crystal  symmetry  system  theory  calculated bandgap [eV]
monoclinic Sn4Cd2Se3Te3  #10  at 2 GPa  LDA  0.00